ordered CsHgBrI1.5Cl0.5 (space group Pm) by GGA-PBEsol → ΔHf -1.1 eV/atom
Ti2Pd, (101) film, about 12 Å thick, with Mg for the outermost Ti by r²SCAN → density of states N(E) averaged over approximately EF ± 0.2 eV 0.793 states/eV per atom
InAuSc (space group P63/mmc), (10-10)-oriented surface, 12.4 Å thick film by r2SCAN+D3(BJ)-ATM → density of states N(E) averaged over approximately EF ± 0.2 eV 0.586 states/eV per atom
MnFrSb (space group P4/nmm), Ge_Sb defect, substituted fraction x = 1/8 by GGA-PBEsol → substitution energy 1.0 eV
CoNa4O4 (space group P-1), V_Na× defect (site 3 of 4), 36-atom supercell, elemental reference states by GGA-PBEsol (remark: not the ground state) → E_f 2.6 eV
zinc blende ZnS (space group F-43m), Nb_Zn defect, substituted fraction x = 1/16 by PET-OMat-S (machine-learned potential) → substitution energy 2.3 eV
Ga4BP5 (space group R3m), (11-20)-oriented surface, 7.4 Å thick film by LDA → valence band maximum below the vacuum level 5.5 eV
B2 GaCo (space group Pm-3m), Rh_Ga defect, substituted fraction x = 1/16 by GGA-PBEsol → substitution energy 1.2 eV
ordered GaTe0.5S0.5 (space group P63mc), 2D form, 2-layer stack by rSCAN (remark: doubtful) → electron affinity 3.8 eV
TiRb2Cl4Br2 (space group I4/mmm) by HSE → calculated largest energy gap near the Fermi level 3.113 eV, calculated E_LUMO − E_HOMO 3.113 eV
MoO2, (111) film, about 8 Å thick by r²SCAN → calculated electronic band gap 1.1 eV
TiAg2K2S4 (space group C222), O_i× defect, 36-site supercell by optPBE-vdW → calculated largest energy gap near the Fermi level 1.614 eV, calculated E_LUMO − E_HOMO 1.614 eV